## Ta(110) with a terrace Br coverage of 0.8 nm⁻², etch step *Ta + *Br → TaBr(g) (the Ta is an adatom, and takes Br from the terrace), 1.23 nm² supercell
RPBE//r²SCAN+rVV10 results
remark: not checked against measurements; its electronic state is in doubt; the product is barely a minimum
energy of reaction to the adsorbed products, desorption energy not included: 0.40 eV

## α-quartz SiO₂(101̄0), vicinal silanol coverage 7.6 nm⁻², reaction O-H* + InMe3 → O-InMe2* + CH4 (first ligand exchange), 1.31 nm² supercell
r²SCAN+rVV10 results
remark: this method missed its lab check on barriers
activation barrier from the adsorbed state: 0.37 eV
transition-state energy relative to the separated reactants: -0.43 eV
activation energy of the reverse reaction starting from the adsorbed products: 1.91 eV
energetic span of the reaction path, desorption included (largest rise from any state to a later one): 0.37 eV

## amorphous In-Ga oxide (In:Ga = 1:1), O atom (bonded to 2 In and 1 Ga; 3.93 Å from the defect) at an O vacancy holding two H (charge +2; as one H on metal and a hydroxyl; the missing O was bonded to 3 Ga; nearest metals Ga at 1.9 Å, Ga at 2.0 Å, Ga at 2.4 Å, In at 3.3 Å and Ga at 3.3 Å)
r2SCAN results
remark: such values missed their lab check; a learned potential made the glass
¹⁷O C_Q: 5.88 MHz
η_Q: 0.40

## an adlayer of atomic O on Al-terminated Ni2Al3(10-11), 1.21 nm² cell
r²SCAN+rVV10//rev-vdW-DF2 results
remark: not checked against measurements; the surface itself rearranges; lies above a mixture of thinner and denser layers in rev-vdW-DF2; may be far too high, as forms that rebuild the surface were set aside
mean formation energy per adsorbate at 14.1 per nm², against O₂(g): -4.49 eV